β-Si3N4 (space group P63/m), Si on N's site next to Si on N's site, charge -1, spin 1/2, on the N site with 3 Si at a mean 1.73 Å and the N site with 3 Si at a mean 1.73 Å, about C1 symmetry, nucleus: Si with 4 N at 1.73 to 1.74 Å, 5.29 Å from the atom with the most spin; PBEsol on HSE06 geometries (remark: this charge is never the stable one; the isotropic part lacks core polarization); ²⁹Si isotropic hf coupling (A_xx + A_yy + A_zz)/3: -33.7 MHz; axial spin-dipolar term b of the ²⁹Si A-tensor (A∥ = a_iso + 2b): -1.71 MHz
diamond cubic Si (space group Fd-3m), Bi on Si's site, charge 0, spin 1/2, about Td symmetry, nucleus: Si with 4 Si at 2.36 Å, 5.91 Å from the atom with the most spin, mean of 24 alike; r2SCAN on HSE06 geometries (remark: the cell is far too small for this state; rough, as it's sensitive to the k-mesh; the isotropic part lacks core polarization); ²⁹Si isotropic hf coupling (A_xx + A_yy + A_zz)/3: -6.64 MHz; axial spin-dipolar term b of the ²⁹Si A-tensor (A∥ = a_iso + 2b): -0.17 MHz
4H-SiC, Mg-F pair (Mg_Si–F_C), 4H polytype, charge 0, spin 1/2, on the hexagonal site of C and the quasi-cubic site of Si, about C1 symmetry, nucleus: Si with 4 C at 1.86 to 1.89 Å, 2.93 Å from the atom with the most spin; DD-PBE0 on HSE06 geometries (remark: this charge is never the stable one; the isotropic part lacks core polarization); ²⁹Si isotropic hf coupling (A_xx + A_yy + A_zz)/3: -21.7 MHz; axial spin-dipolar term b of the ²⁹Si A-tensor (A∥ = a_iso + 2b): -1.83 MHz
zircon-type HfSiO4, H-Ti pair (H_i–Ti_Hf), charge 0, spin 1/2, about C1 symmetry, nucleus: Si with 4 O at 1.60 to 1.69 Å, 3.86 Å from the atom with the most spin; r2SCAN on HSE06 geometries (remark: the isotropic part lacks core polarization); ²⁹Si isotropic hf coupling (A_xx + A_yy + A_zz)/3: -2.09 MHz; axial spin-dipolar term b of the ²⁹Si A-tensor (A∥ = a_iso + 2b): -0.36 MHz
zinc-blende SiGe, Re replacing Si, an ordered alloy, charge 0, spin 1/2, about D2d symmetry, nucleus: Si with 4 Ge at 2.40 to 2.41 Å, 3.93 Å from the atom with the most spin, mean of 8 alike; DFT-HSE06 (remark: the isotropic part lacks core polarization); ²⁹Si isotropic hf coupling (A_xx + A_yy + A_zz)/3: -23.0 MHz; axial spin-dipolar term b of the ²⁹Si A-tensor (A∥ = a_iso + 2b): -2.16 MHz
low quartz (SiO2), Cd replacing Si, charge +2, spin 2, about C2 symmetry, nucleus: Si with 4 O at 1.60 to 1.63 Å, 3.59 Å from the atom with the most spin, mean of 2 alike; DD-PBE0 on HSE06 geometries (remark: a lower, rearranged state exists; the ground state is unsure; the isotropic part lacks core polarization); ²⁹Si isotropic hf coupling (A_xx + A_yy + A_zz)/3: 0.57 MHz; axial spin-dipolar term b of the ²⁹Si A-tensor (A∥ = a_iso + 2b): -0.12 MHz
Si2N2O (space group Cmc21), Sc on Si's site, charge 0, spin 1/2, about C1 symmetry, nucleus: Si with 1 O at 1.61 Å and 3 N at 1.71 to 1.75 Å, 1.75 Å from the atom with the most spin; DD-PBE0 on HSE06 geometries (remark: the isotropic part lacks core polarization); ²⁹Si isotropic hf coupling (A_xx + A_yy + A_zz)/3: 28.3 MHz; axial spin-dipolar term b of the ²⁹Si A-tensor (A∥ = a_iso + 2b): 0.21 MHz
monoclinic HfO2, Si-Ca pair (Si_Hf–Ca_Hf), charge -1, spin 1/2, about C1 symmetry, nucleus: Si with 5 O at 1.67 to 1.84 Å, part of the defect, 1.73 Å from the atom with the most spin; DFT-HSE06 (remark: this charge is never the stable one; the isotropic part lacks core polarization); ²⁹Si isotropic hf coupling (A_xx + A_yy + A_zz)/3: 20.1 MHz; axial spin-dipolar term b of the ²⁹Si A-tensor (A∥ = a_iso + 2b): -0.45 MHz
α-Al2O3, Si-C pair (Si_Al–C_Al), charge +1, spin 1/2, about C3 symmetry, nucleus: Si with 6 O at 1.77 to 1.87 Å, part of the defect, 3.58 Å from the atom with the most spin; DD-PBE0 on HSE06 geometries (remark: the isotropic part lacks core polarization); ²⁹Si isotropic hf coupling (A_xx + A_yy + A_zz)/3: -0.64 MHz; axial spin-dipolar term b of the ²⁹Si A-tensor (A∥ = a_iso + 2b): -0.26 MHz
zircon-type ZrSiO4, H-Al pair (H_i–Al_Si), charge +1, spin 1/2, about C1 symmetry, nucleus: Si with 4 O at 1.62 to 1.63 Å, 3.44 Å from the atom with the most spin; DFT-HSE06 (remark: the isotropic part lacks core polarization); ²⁹Si isotropic hf coupling (A_xx + A_yy + A_zz)/3: 2.30 MHz; axial spin-dipolar term b of the ²⁹Si A-tensor (A∥ = a_iso + 2b): -0.36 MHz